DFT results

Ta$_3$Se$_2$ (space group I4/mmm) was studied in vdW-DF-cx (remark: doubtful: it includes the strain energy of another functional's geometry), where its formation energy equals -0.48 eV/atom.
Within PBEsol, Mg3ZnSe4 (space group I-42m) is found to have a single-crystal elastic constant C13 of 44.63 GPa, a single-crystal elastic constant C33 of 64.42 GPa, a single-crystal elastic constant C44 of 24.87 GPa, a Poisson's ratio (Voigt–Reuss–Hill average) of 0.348, a v$_L$ (polycrystal) of 4.455 km s⁻¹ and a transverse wave speed c$_T$ in a polycrystalline solid of 2.148 km s⁻¹.
Within PBEsol, NbS (space group P-6m2) ((10-10) biaxial strain, ε$_∥$ = +2%, ε$_⊥$ = 0) is found to have a theoretical band gap of 0.00 eV.
Within PET-OMAD-S (machine-learned potential), K$_2$NaInI$_4$ (space group P2/m) (remark: without LO-TO splitting) is found to have a highest optical phonon frequency at Γ of 130 1/cm.
Within PBEsol, cadmoselite (CdSe) is found to have a formation energy of -0.56 eV/atom. When it is measured, the formation enthalpy is -144.8 kJ/mol, or -0.7504 eV/atom (hexagonal, 298 K).
Within r2SCAN, Sr$_2$CuS$_3$ (space group Immm) (remark: without LO-TO splitting) is found to have a highest optical phonon frequency at Γ of 321 1/cm.
Sc$_2$Au$_2$ZnCu (space group I4/mmm) was studied in PBEsol (remark: without LO-TO splitting), where its highest optical phonon frequency at Γ equals 262 1/cm.
HfZr$_4$Zn$_3$ (space group P4/mmm) was studied in r2SCAN (remark: doubtful: it relaxed to a cell whose proportions differ from the given one's by over 8%), where its DOS within ~0.2 eV of E$_F$ equals 0.694 states/eV per atom.